[optB88-vdW//r²SCAN+rVV10] methylated amorphous SiO2 with 2.8 Si-CH3/nm² and 1.4 OH/nm² (model of SiOCH), reaction O-H* + Ir(MeCp)(chd) → O-Ir(MeCp)(chd·H)* (Ir(MeCp)(chd) = (1,3-cyclohexadiene)(methylcyclopentadienyl)iridium), 1.45 nm² surface unit cell (remark: r2SCAN+rVV10 missed its lab check on barriers; one patch of a glass that a learned potential made; the slab may have a lower form): activation barrier from the adsorbed state = 1.26 eV, transition-state level, with the zero of energy at the separated reactants = 0.28 eV
[rev-vdW-DF2//r²SCAN+rVV10] clean TiN(100) surface, reaction [C4H9S]* + RuCpEt(CO)2 → [C4H9S]Ru(C5H5)Et(CO)* + CO (RuCpEt(CO)2 = dicarbonyl(cyclopentadienyl)(ethyl)ruthenium) at a full inhibitor layer of butanethiol (bound by BuSH → C4H9S* + ½ H2; 5.6 per nm²), 1.78 nm² surface unit cell (remark: not checked against measurements; from a constrained structure, not a true saddle; its electronic state is in doubt; the reference layer relaxed to a lower form): activation barrier from the adsorbed state = 5.66 eV